Simulation summary

We ran DFT (r2SCAN) on LaCoAl (C2/m) and found that its calculated band gap Eg is 0.0 eV.
We ran hybrid DFT (HSE06) on Be2CdGe5As2Te2 (P-4m2) and found that its calculated band gap Eg is 0.7 eV.
We ran r2SCAN+U on MnTa12Mo11O48 (Fmmm) and found that its calculated band gap Eg is 0.9 eV.
We ran DD-RSH-CAM with spin-orbit coupling on Zn2InGaAl2Sn2N8 (Pc) and found that its calculated band gap Eg is 2.7 eV.